Within r²SCAN, interstitial hydrogen near the SiO2/Si(110) heterointerface (d = 7.5 Å into Si from interface 2, 2-fold Si coordination for q = +1, 1-fold for q = -1) (remark: one site in one model; the same calculation in HSE06 missed its lab check) is found to have a transition level above valence band of Si (+1/-1) of 0.56 eV.
Within HISS, a silicon dangling bond with one oxygen and two silicon neighbors close to the interface of a HfO2/SiO2 bilayer on Si(001) (model 2) (at a depth of 0.6 Å in Si, measured from interface 1 between its upper (001) face and SiO2) (remark: one site in one model; the same calculation in HSE06 failed its lab check) is found to have a transition level above valence band of Si (+1/0) of 0.36 eV.
interstitial hydrogen near the Si2N2O/Si(001) heterointerface (z = 4.5 Å into a-Si2N2O (z = 0 at interface 2), nearest bonded atoms 1 N at q = +1 and 2 Si at q = -1) was studied in HISS (remark: one site in one model; one charge is only metastable; its depth differs with its charge; the same calculation in HSE06 missed its lab check), where its transition level above valence band of Si (+1/0) equals 4.29 eV and its transition level above valence band of Si (+1/-1) equals 2.20 eV.
a Si vacancy near the interface of pseudomorphic Si0.5Ge0.5 on Si(001) (3.4 Å into the Si from interface 1, at a site bonded to 4 Si) was studied in HSE (remark: one site in one model; one charge is only metastable; this method missed its lab check), where its transition level above valence band of Si (+1/0) equals 0.20 eV and its transition level below conduction band of Si (+1/0) equals 0.93 eV.